DFT results

formula, space group, case, theory, remark, result
*CHNH2 → *CNH2 + *H on the N/Ti-terminated TiN(100) facet, -, -, harmonic transition-state theory on r2SCAN+rVV10//rev-vdW-DF2, the same calculation in rev-vdW-DF2 missed its lab check on barriers, "log10(k1/s⁻¹), forward step, T = 200 °C 0.8; log10(k1/s⁻¹), forward step, T = 300 °C 3.0; log10(k1/s⁻¹), forward step, T = 400 °C 4.7; log10 of the reverse reaction rate per site in s⁻¹ at unit coverages and 300 °C 11.9"
gas-phase dissociative electron attachment e⁻ + LaCl2(NMe2) → LaCl(NMe2)⁻ + Cl, -, -, B2GP-PLYP-D3(BJ)//ωB97X-D3(BJ), not checked against measurements, reaction threshold energy from thermochemistry at 0 K 4.50 eV
F-covered Si(111), -, "reaction H(g) + F* → HF(g) (abstraction by a radical) at a surface Si atom, 1.15 nm² surface cell", RPBE//r2SCAN+rVV10, not checked against measurements, energy of reaction between isolated reactants and isolated products -0.48 eV
IrSi, Pnma, -, PBEsol + non-self-consistent spin-orbit coupling on rescaled r2SCAN geometries, -, Fermi-level density of states D(EF) of the bulk crystal 0.356 states/(eV atom)